Computed values

Compound	Space group	Theory	Result
Li2Mn3SiO6	P31m	r2SCAN+U	calculated density 3.53 g/cc
KV4O8(PO4)·4H2O	P2/c	r2SCAN+U	bulk modulus B$_{0}$ 35 GPa